Calculated properties

Formula, Symmetry, Functional, Remark, Mixing energy relative to Pb3ZrSn2O9 and Pb3ZrHf2O9 in the Amm2 structure [meV atom⁻¹]
Pb3ZrHfSnO9, Pm, DFT-PBE, doubtful: it includes the strain energy of another functional's geometry, -4.490